With B3LYP, we obtain for ZrO2 in Pbcn (on the lattice of TiO2) a calculated Eg of 6.06 eV. Experiment gives ZrO2 (phase not stated) a band gap of 5.8 eV (gate oxide).
Calculations on cubic KNaZn2F6 in Fm-3m, No. 225 (+3% [001] uniaxial strain) with HSE06@PBE yield a calculated Eg of 5.77 eV.
With HSE03, we obtain for monoclinic In3GaN4 in Pm, No. 6 a calculated Eg of 0.87 eV.
With DFT-PBE, we obtain for hexagonal SiSn in P63mc, No. 186 (remark: doubtful: the gap is so narrow that the bands may be crossed or inverted) a calculated Eg of 0.11 eV.